Within r2SCAN, Sc₆Rh₂Sn (Immm) is found to have a ρ of 5.14 g/cm3, an energy above the convex hull of competing phases of 35 meV/atom, a cohesive energy (E_coh) of 4.95 eV/atom and an electronic density of states at the Fermi level N(E_F) of 0.73 per eV per atom.